## monoclinic Hf₂Zr₂C₂SO (P2/m)
vdW-DF2 results
remark: doubtful: it includes the strain energy of another functional's geometry
energy of mixing from Zr4C2SO and Hf4C2SO in the R-3m structure: 2.519 meV/atom

## monoclinic Hf₇ZrC₄S₂O₂ (Pm)
OFR2 results
remark: doubtful: it includes the strain energy of another functional's geometry
energy of mixing from Zr4C2SO and Hf4C2SO in the R-3m structure: -3.099 meV/atom